DFT results

monoclinic Mo<sub>8</sub>Nb<sub>2</sub>Ta (C2/m, No. 12) / r2SCAN / mean atomic volume 16.2 Å³ per atom
monoclinic Ta<sub>4</sub>HfC<sub>3</sub>N (Cm, No. 8), under uniaxial strain of +0.5% in the [100] direction / LDA (VWN) / density of states within about 0.2 eV of the Fermi energy 0.437 states/eV per atom
orthorhombic VTe<sub>5</sub> (Cmcm, No. 63) / r2SCAN+rVV10 / magnetic moment per atom 0.17 μB per atom
orthorhombic C<sub>5</sub>H<sub>5</sub>BrClN (Pca2<sub>1</sub>, No. 29) / rVV10 / m<sub>e</sub>* 3.42 m₀